Simulation summary

We ran r²SCAN on a Zn atom (bonded to 4 O; 3.31 Å from the defect) at interstitial H (charge -1; as H on metal; nearest metals Zn at 1.6 Å, Zn at 1.7 Å, Ga at 3.0 Å, In at 3.1 Å and Zn at 3.1 Å) in low-density a-InGaZnO4 model with ρ = 5.24 g·cm⁻³ (remark: not checked against measurements; a learned potential made the glass; usually not the lowest form at this charge; includes a lasting rearrangement of the glass; without the cell's charged background, about 0.2 eV higher per unit of positive charge; with the core hole its sign may differ) and found that its initial-state Zn 1s binding-energy shift (relative to its element's mean in the defect-free film) is -0.11 eV and its initial-state Zn 1s binding-energy shift (relative to the same atom without the defect) is 0.34 eV.
We ran LAK on r2SCAN geometries on a Zn atom (bonded to 4 O; 3.42 Å from the defect) at interstitial H (charge -1; as a hydroxyl; nearest metals In at 2.4 Å, In at 2.5 Å, Ga at 2.9 Å, Ga at 2.9 Å and In at 3.1 Å) in amorphous oxide with a metal composition of In:Ga:Zn = 4:2:3 (remark: such values missed their lab check; a learned potential made the glass; it may ionize in a larger cell; metals trap two of the electrons, and in HSE06 such forms are almost never as stable as charge +1; includes a lasting rearrangement of the glass; the sign means little, as η is near 1) and found that its quadrupole coupling C_Q of ⁶⁷Zn is -26.2 MHz.
When the gas-phase dissociation GaMe(OMe)2⁺ (rearranged) → GaMe(OMe) + OCH3⁺ (rearranged) is calculated with ωB97M-V//ωB97X-D3(BJ) (remark: not checked against measurements), the dissociation energy at 0 K is 2.45 eV.
When CH3NC(CH3)NCH2 on CsCl-type RuSi(110) terminated by both Ru and Si is calculated with rev-vdW-DF2 (remark: this method missed its lab check on binding energies), the harmonic free energy of adsorption at 10 Pa (200 °C) is -0.85 eV, the harmonic free energy of adsorption at 10 Pa (300 °C) is -0.54 eV and the harmonic free energy of adsorption at 10 Pa (400 °C) is -0.23 eV.
When a Co atom occupying a Ru lattice site (CoRu) in cubic RuTi (space group Pm-3m, #221) (rich limits from the elemental reference phases or the onset of spontaneous vacancy formation, neglecting secondary compound phases) is calculated with PBEsol on r2SCAN geometries (remark: not checked against measurements), the solution energy (Ru-rich, Co from bulk Co) is 0.87 eV and the solution energy (Ti-rich, Co from bulk Co) is -0.64 eV.
We ran optB88-vdW//rev-vdW-DF2 on the reaction Mo(CH3C(CH2)(CH3)N)((CH3)3CN)* → Mo((CH3)3CN)* + CH3C(CH2)(CH3)N* on Si-terminated tetragonal MoSi2(112) (remark: the same calculation in rev-vdW-DF2 missed its lab check; a much lower path may exist; no saddle, and the path may rise further) and found that its energy of the proposed path's top above the adsorbed reactant is 1.13 eV.
We ran PBE0-D3(BJ)//ωB97X-D3(BJ) on cleavage of the Fe(CO)4–C2H4 bond in gas-phase Fe(C2H4)(CO)4 (remark: not checked against measurements; the double hybrid and the other functionals disagree; a ground state's spin is unsure) and found that its bond dissociation energy at 0 K is 1.15 eV.
When Ir on Al's site in alpha-Al2O3 (space group R-3c) (net spin 0 μB at charge 0 and 1 μB at charge -1) is calculated with r²SCAN (remark: the carrier changes its orbital on the way; such barriers missed their lab check, and real ones can be far lower), the Marcus capture barrier (electron capture at charge 0) is 0.01 eV and the Marcus capture barrier (hole capture at charge -1) is 2.10 eV.
When gas-phase NCO elimination from SiH3(NCO)⁻ yielding SiH3⁻ is calculated with ωB97M-V//ωB97X-D3(BJ) (remark: not checked against measurements; the ion is at best metastable), the dissociation energy at 0 K is 3.15 eV.
When Au2Al (space group Pnma) (r2SCAN structure, axes b < a < c) is calculated with GGA-PBEsol, the ballistic conductance per area (across the (001) plane) is 0.390 ×10¹⁵ S/m², the ballistic conductance per area (across the (100) plane) is 0.518 ×10¹⁵ S/m², the ballistic conductance per area (across the (010) plane) is 0.590 ×10¹⁵ S/m², the ballistic conductance per area (across the (110) plane) is 0.565 ×10¹⁵ S/m², the ballistic conductance per area (across the (101) plane) is 0.476 ×10¹⁵ S/m² and the ballistic conductance per area (across the (011) plane) is 0.568 ×10¹⁵ S/m².
We ran rev-vdW-DF2 on SiClI3 adsorbed on the Si-terminated NbSi2(10-12) surface (remark: this method missed its lab check on binding energies) and found that its harmonic free energy of adsorption at 10 Pa (200 °C) is 0.50 eV, its harmonic free energy of adsorption at 10 Pa (300 °C) is 0.77 eV and its harmonic free energy of adsorption at 10 Pa (400 °C) is 1.03 eV.
We ran r2SCAN molecular dynamics on a lattice O atom given an initial recoil energy in O2Si (α-quartz prototype, PKA CN = 2 (Si), N = 180 atoms, T = 0 K, v0 along [-0.02 0.02 0.01 -1], 43° to a PKA→neighbor bond, impact parameter b = 1.1 Å for Si 1.2 Å downrange, E_PKA = 22.6 eV, single run) and found that its potential energy over the perfect crystal's (at 313.57 fs) is 12.44 eV.
We ran r2SCAN + Boltzmann transport with a constant relaxation time on trigonal Cu3P (space group P-3m1, #164) (relaxed using the r2SCAN functional) (remark: this method missed its lab check on Hall coefficients for a constant mean free path; the lattice has imaginary phonons at 295 K in one or more functionals; a component's sign depends on the scattering that is assumed) and found that its ordinary weak-field Hall coefficient at 295 K (negative if electron-like) (field along a) is -0.531 ×10⁻¹⁰ m³/C, its ordinary weak-field Hall coefficient at 295 K (negative if electron-like) (field along c) is 1.37 ×10⁻¹⁰ m³/C and its ordinary weak-field Hall coefficient at 295 K (negative if electron-like) (averaged over directions) is 0.101 ×10⁻¹⁰ m³/C.
When one Ti atom on free-standing monolayer h-BN with a single B vacancy whose 3 rim atoms are replaced by O (where it lands, in a periodic sheet of 71 atoms) is calculated with r2SCAN+rVV10, the highest filled level relative to the vacuum (on the atom's side) is -3.00 eV and the lowest empty level relative to the vacuum (on the atom's side) is -1.86 eV.
We ran LC-ωPBE-D3(BJ)/SMD//B3LYP-D4 with no outer waters on the aqueous conversion of [In(C8H5O4)(OH)(H2O)4]⁺ (octahedral, singlet, ligand bound by 1 carboxyl O, protonated at carboxyl O) to [In(C8H4O4)(H2O)5]⁺ (pentagonal bipyramidal, singlet, ligand bound by 2 carboxyl O) (balanced by liquid water; ligand, in any protonation state: phthalate) (remark: not checked against measurements) and found that its standard Gibbs energy change at 25 °C is 8.5 kJ/mol.
We ran HSE06 on r2SCAN geometries on an O atom (bonded to 1 Ga and 2 Zn; 3.08 Å from the defect) at an O vacancy holding two H (charge +2; as one H on metal and a hydroxyl; the missing O was bonded to 1 In, 1 Ga and 2 Zn; nearest metals In at 2.0 Å, Zn at 2.2 Å, Zn at 2.4 Å, Ga at 2.6 Å and Zn at 3.5 Å) in amorphous oxide with a metal composition of In:Ga:Zn = 1:1:2 (remark: such values missed their lab check; a learned potential made the glass; includes a lasting rearrangement of the glass) and found that its quadrupole coupling C_Q of ¹⁷O is 5.22 MHz.
We ran transition-state theory on r2SCAN+rVV10 on the reaction Si-CH3 + H2 → Si-H + CH4 of one molecule with one Si-CH3 bond in organosilicate glass (SiCOH) with CH3/Si = 2/3 (Si27C18O45H54 model) (one typical bond, r = 1.84 Å, θ(Si–C–X) = 110°/110°/111°, nearest neighbors of attacked Si: 3 O and 1 C, of leaving C: 3 H and 1 Si) (remark: not checked against measurements; the glass is a bond-switching model; other bonds change too; no tunnelling or back reaction) and found that its log10 of the prefactor in s⁻¹ (including the zero-point term, 900 °C) is 8.5.
When SiF2I/C49-TiSi2(021) (Si-terminated, a < c < b) is calculated with rev-vdW-DF2 (remark: this method missed its lab check; a pose with a barely broken bond is lower; some starts fell apart, so it may be short-lived), the formation energy (against HF(g), SiH4(g), HI(g) and H2(g)) is -3.96 eV.
When MoOCl4 adsorbed on bare NiAl(110) (coverage 1.08 per nm², intact) is calculated with rev-vdW-DF2 (remark: the same calculation in r2SCAN+rVV10 missed its lab check; at best metastable, as a reacted form is lower in r2SCAN+rVV10), the adsorption energy (negative if bound) is -2.88 eV.
When multilayer WS2 with 4 layers arranged as AbA–BcB–CaC–AcA (stacking listed bottom to top, anions in uppercase) is calculated with r2SCAN+rVV10 (remark: not checked against measurements), the interlayer binding energy (per interface) is 22.34 meV/Å², the electrostatic potential step (vacuum above minus below) is -108.9 mV and the out-of-plane 2D polarization (positive upward) is -0.964 pC/m.
When the initial uptake of MoCl5 after the inhibitor pyrrole (100 Pa; a full layer wherever it stays) on bare W(110) versus amorphous Si3N4 with 4.3 NH2 and 4.3 NH per nm² (precursor at 10 Pa) is calculated with transition-state theory on r2SCAN+rVV10 (no better than guessing on published processes) (remark: this method missed its lab check on sticking probabilities; first steps on ideal surfaces, not a film's selectivity; one patch of a glass that a learned potential made; the slab has a lower form; this approach missed its lab check on selectivity; uptake on Si3N4 is rough; uptake on W(110) is rough), the log10 of the uptake rate on W(110) over that on Si3N4 (250 °C) is 0.0, the log10 of the uptake rate on W(110) over that on Si3N4 (400 °C) is 0.1 and the log10 of the uptake rate on W(110) over that on Si3N4 (550 °C) is 0.5.
When an ordered monolayer of the carboxylic acid C7H6O2 (R-COOH → RCOO* + H*, R = phenyl, H* on a surface anion) on bare anatase TiO2(101) is calculated with BEEF-vdW on rev-vdW-DF2 geometries (remark: this kind of calculation missed its lab check; at one density or more, protons moved, so the layer isn't quite the equation's product), the packing density with the lowest energy per molecule (out of 2.58, 3.45 and 5.17) is 3.45 molecules/nm².
We ran ωB97M-V//ωB97X-D3(BJ) on the gas-phase dissociative ionization e⁻ + Hf(NH2)(NMe2) → Hf(NH2) + NMe2⁺ + 2 e⁻ (remark: not checked against measurements; a ground state's spin is unsure; the ion is taken intact, though it has a lower isomer) and found that its thermochemical threshold energy at 0 K is 12.70 eV.
We ran r²SCAN on diffusion of the Ti(Zn)-v(Zn) complex in wurtzite OZn (space group P63mc, #186) (path: the lowest for long-range travel within one plane, charge 0) (remark: a rival form or path lies close; not checked against measurements) and found that its migration barrier at a hydrostatic volume change of -1.5% is 1.341 eV, its migration barrier at a hydrostatic volume change of +1.5% is 1.592 eV, its migration barrier at -2% biaxial strain in the (001) plane is 1.142 eV, its migration barrier at +2% biaxial strain in the (001) plane is 1.783 eV, its migration barrier at -1% strain under uniaxial stress along [100] in the most favourable orientation is 1.367 eV and its migration barrier at +1% strain under uniaxial stress along [100] in the most favourable orientation is 1.458 eV.